Calculated properties

DFT-PBE predicts that Sn2Ag3Ni3 in R3m has a ΔH_f of 0.08 eV per atom. DFT-PBEsol gives InZr3N4 in Pm-3m a ΔH_f of -1.32 eV per atom. Experiment gives H2O (ice, P63/mmc) a formation enthalpy of -70.4 kcal/mol (273 K, at 0 C, from gaseous H2 and O2). DFT (LDA) predicts that ice VIII (dihydrogen monoxide) in I41/amd has a ΔH_f of -1.34 eV per atom. RPBE+D3 predicts that Bi2SbTe3 in P3m1 (remark: doubtful: it includes the strain energy of another functional's geometry) has a ΔH_f of -0.16 eV per atom. PET-OMAD-S (machine-learned potential) gives Ga2NAs in P3m1 a ΔH_f of -0.13 eV per atom. As measured, AgInTe2 (I-42d) has a formation enthalpy of -123 kJ/mol. DFT-PBEsol predicts that AgInTe2 in P3m1 has a ΔH_f of -0.16 eV per atom. SevenNet-0 (machine-learned potential) gives AlB3N4 in Pmm2 (remark: doubtful: it includes the strain energy of another functional's geometry) a ΔH_f of -0.91 eV per atom. DFT (r2SCAN) gives Os2P2NI in Pc (remark: doubtful: it includes the strain energy of another functional's geometry) a ΔH_f of 0.37 eV per atom. r²SCAN+SOC gives PbBiCa6N2 in Fm-3m a ΔH_f of -1.07 eV per atom. SevenNet-l3i5 (machine-learned potential) predicts that BaGeZr2O6 in Pmm2 has a ΔH_f of -2.75 eV per atom. optB88-vdW gives AlGaC in F-43m a ΔH_f of 0.92 eV per atom. revPBE gives CoMoWB2 in Cmmm (remark: doubtful: it includes the strain energy of another functional's geometry) a ΔH_f of -0.39 eV per atom.